DFT results

CoSi2(111) slab with one Rh atom substituted at the Co site 0.7 Å below its Si-terminated surface | rev-vdW-DF2 | height of Rh above the clean surface's top atoms -0.51 Å | displacement of Rh from the lattice site 0.18 Å | distance from Rh to the nearest Si 2.41 Å | Bader charge of Rh -1.34 e | largest displacement of a host atom 0.19 Å
Rh-substituted NiAl(110) (one Al replaced in the terminating Al/Ni plane) | rev-vdW-DF2 | height of Rh above the clean surface's top atoms -0.09 Å | displacement of Rh from the lattice site 0.09 Å | distance from Rh to the nearest Ni 2.56 Å | distance from Rh to the nearest Al 2.71 Å | Bader charge of Rh -0.71 e | largest displacement of a host atom 0.17 Å